Computed values

DFT-r2SCAN run on a-InGaZnO4 cooled at a rate of 270 × 10¹² K/s, Zn atom (bonded to 3 O; to 4 O without the defect; 2.54 Å from the defect) at an O vacancy holding one H (charge +1; as H on metal; the missing O was bonded to 1 In, 1 Ga and 2 Zn; nearest metals Ga at 1.9 Å, Zn at 2.4 Å, Zn at 2.5 Å, In at 2.8 Å and Ga at 3.3 Å) (remark: not checked against measurements; a learned potential made the glass; without the cell's charged background, about 0.2 eV higher per unit of positive charge; with the core hole its sign may differ) finished: ΔE_B(Zn 1s, initial state) with respect to the pristine-film Zn average = 0.28 eV, initial-state chemical shift of the Zn 1s XPS binding energy from the same atom's defect-free value = 0.91 eV